Simulation summary

r2SCAN+U predicts that orthorhombic perovskite DyCoO₃(121) surface (no spin) has a surface energy of 1.8 J/m2.

r²SCAN predicts that O5 P2(111) surface (P4₁22) (remark: may be polar) has a surface energy of 0.3 J/m2.

r2SCAN+rVV10 gives C1 Se2(110) surface (Cmce) a surface energy of 0.1 J/m2.

r²SCAN gives Al1 Ge1 La1 O6 Sr1(100) surface (F4̄3m) (remark: may be polar) a surface energy of 1.6 J/m2.

PBEsol predicts that C8 Ca1 Mo2 Sc3 V2(101̄3) surface (P3m1) has a surface energy of 2.2 J/m2.

r2SCAN+rVV10 gives B4 F4 H16 P4(101̄) surface (P2₁/m) (remark: perhaps lowered by a distortion) a surface energy of 0.2 J/m2.

r²SCAN gives the (110) surface of cubic La2O3 (Ia-3) a surface energy of 0.9 J/m2.

r²SCAN gives Ag2 Ge1 Mg1 S4(101) surface (Pc) a surface energy of 0.5 J/m2.